{"formula": "niobium nitride (NbN)", "sg": "#189", "xc": "DFT (r2SCAN)", "remark": "doubtful: two programs disagree under PBEsol", "cell parameter a [Å]": 5.227}
{"formula": "Zn3S2Se", "sg": "#119", "case": "-1% biaxial strain parallel to (100)", "xc": "mBJ", "theoretical minimum direct band gap [eV]": 3.296}
{"formula": "ScZrN2", "sg": "R-3m", "xc": "PET-MAD-S 1.6 (machine-learned potential)", "softest optical mode frequency at q = 0 (negative if unstable) [cm⁻¹]": 199.8}
{"formula": "CsKO2Cl", "sg": "#8", "xc": "hybrid DFT (HSE06)", "remark": "without LO-TO splitting", "highest-frequency Γ mode without LO–TO splitting [cm⁻¹]": 1263}
{"formula": "Mo-Al compound MoAl", "sg": "#51", "xc": "DFT (r2SCAN)", "remark": "without LO-TO splitting", "highest-frequency Γ mode without LO–TO splitting [cm⁻¹]": 368}
{"formula": "HfNbNi", "sg": "Ima2", "xc": "DFT (PBEsol)", "intrinsic resistivity at 300 K [micro-ohm cm]": 55.8}
{"formula": "hexagonal Ga2S3", "sg": "#169", "case": "ε_biax = +2% in the (0001) plane, all other strains zero", "xc": "DFT (r2SCAN)", "softest optical mode frequency at q = 0 (negative if unstable) [cm⁻¹]": 44.95, "average electronic part of the relative permittivity": 5.327, "polarization-averaged long-wavelength refractive index": 2.308, "linear birefringence (e-ray index minus o-ray index)": 0.023, "measured": "unstrained Ga2S3 (β, monoclinic, Cc): size of the birefringence = 0.0239 (single crystal); unstrained Ga2S3 (γ, F-43m): electronic permittivity = 5.8 (298 K, infrared reflectivity)"}
{"formula": "KRbLaYTe4", "sg": "#10", "xc": "hybrid DFT (HSE06)", "theoretical band-gap energy [eV]": 2.13}